the reaction (CH3)2NNH2* → CH3N(CH2)NH2* + H* on Ir(111) precovered with 7.8 Cl per nm², 1.03 nm² cell by harmonic transition-state theory on rev-vdW-DF2 (remark: this method missed its lab check on clean surfaces' barriers; the search may have missed a lower arrangement of the layer; may be too fast, as any rise to the separated fragments isn't counted) → log10 of the forward rate constant in s⁻¹ (200 °C) 5.3, log10 of the forward rate constant in s⁻¹ (300 °C) 6.6, log10 of the forward rate constant in s⁻¹ (400 °C) 7.6
reaction Rh(cod)(Cp)* → Rh(cod)* + (Cp)* on Rh(211) precovered with 7.3 CO per nm², 1.78 nm² cell, cod: 1,5-cyclooctadiene by harmonic transition-state theory on optB88-vdW//rev-vdW-DF2 (remark: the same calculation in rev-vdW-DF2 missed its lab check on clean surfaces' barriers; an adsorbate's ring lies on the surface, and has nearly left its metal; may be too fast, as any rise to the separated fragments isn't counted) → log10 of the forward rate constant in s⁻¹ (200 °C) 9.8, log10 of the forward rate constant in s⁻¹ (300 °C) 10.3, log10 of the forward rate constant in s⁻¹ (400 °C) 10.6
surface reaction Ru(CH2CHCHCH2)(CO)3_ads → Ru(CO)3_ads + CH2CHCHCH2_ads over Ru(0001) by harmonic transition-state theory on RPBE//rev-vdW-DF2 (remark: a ligand is bound by another atom than usual) → log10 of the forward rate constant in s⁻¹ (200 °C) 10.1, log10 of the forward rate constant in s⁻¹ (300 °C) 10.6, log10 of the forward rate constant in s⁻¹ (400 °C) 11.0, log10 of the backward rate constant in s⁻¹ (300 °C, per site at unit coverages) 8.5
MoO2F2* → MoOF2* + O* on Mo(110) precovered with 10.7 Si/nm², simulation cell of 1.12 nm² in the surface plane by harmonic transition-state theory on r²SCAN+rVV10//rev-vdW-DF2 (remark: the same calculation in rev-vdW-DF2 missed its lab check on clean surfaces' barriers; the surface itself rearranges; an adsorbed state may be short-lived; the barrier may be too high, as the path starts above the reactants' lowest state; may be too fast, as any rise to the separated fragments isn't counted) → log10 of the forward rate constant in s⁻¹ (200 °C) 0.2, log10 of the forward rate constant in s⁻¹ (300 °C) 2.5, log10 of the forward rate constant in s⁻¹ (400 °C) 4.1